DFT results

Formula & Method & Remark & Result \\
\hline
a-SiCN:H (10 at.% Si, 63 at.% C, 7 at.% N and 20 at.% H, 2.733 g/cm3) & r²SCAN+rVV10 & a learned potential made the glass & Young's modulus 337 GPa; mean coordination 3.57; mean bond length 1.589 Å; formation energy 0.242 eV/atom; pressure 14 GPa \\
iron-cobalt-boron amorphous alloy (56 at.% Fe, 24 at.% Co and 20 at.% B) & r2SCAN & a learned potential made the glass & density 7.629 g/cm³; mean coordination 12.2; mean bond length 2.457 Å; formation energy 0.0104 eV/atom \\
a-Zn$_{19.2}$Si$_{11.5}$Ge$_{3.8}$W$_{3.8}$O$_{61.5}$ & r²SCAN with HSE06's shift & a learned potential made the glass & calculated Tauc gap 4.30 eV; refractive index at 633 nm 1.790 \\
a-Si$_{25.2}$B$_{9.8}$O$_{65}$ & r²SCAN+rVV10 & a learned potential made the glass & density 2.117 g/cm³; Young's modulus 51.8 GPa; mean coordination of the cations 3.71; mean bond length 1.562 Å; formation energy -2.86 eV/atom \\
amorphous Ge20Te45Se35 & r²SCAN+rVV10 & a learned potential made the glass & density 4.938 g/cm³; Young's modulus 17.6 GPa; mean coordination 2.47; mean bond length 2.555 Å; formation energy -0.0429 eV/atom \\
amorphous Zr86Ti14 oxide & r²SCAN with HSE06's shift & a learned potential made the glass & calculated Tauc gap 4.55 eV; refractive index at 633 nm 2.196 \\
a-La$_{19.2}$Al$_{11.1}$Si$_{8.1}$O$_{61.6}$ & HSE06 & a learned potential made the glass & calculated gap with tail states 5.45 eV \\
amorphous Si71B13Al8Y8 oxynitride with 25% N & r2SCAN & a learned potential made the glass & static dielectric constant 5.80 \\